DFT results

When phosphorus at the tin position (P_Sn) (3-fold site) in Ge2Si3C3Sn2 [P3m1] (1 out of 6) is calculated with r²SCAN, the density of states N(E) averaged over approximately EF ± 0.4 eV is 0.152 states/eV per atom.
When the (100) surface of Ir2Co [Immm] (6.7 Å film) is calculated with PBEsol, the electron work function is 4.74 eV.
We ran r²SCAN on the magnesium zinc cadmium oxide Mg4ZnCdO6 [Pm] and found that its calculated bandgap is 3.19 eV.
We ran HSEsol on Sn3GeO8 [Pmmm] and found that its calculated widest DOS gap near the Fermi level EF is 2.451 eV and its calculated highest occupied to lowest unoccupied eigenvalue gap is 2.451 eV.